Task: estimate the LC-ωPBE-D3(BJ)/SMD//B3LYP-D4 with no outer waters result for the aqueous equilibrium [Ru(H2O)6]³⁺ + C7H5N2⁻ ⇌ [Ru(C7H6N2)(OH)(H2O)4]²⁺ + H2O (ligand, in any protonation state: benzimidazole) (remark: the same calculation in ωB97M-V/SMD missed its lab check; the method's mean absolute error on like measurements is 8.8 log units).
Answer: log₁₀ K_bind (25 °C) 34.0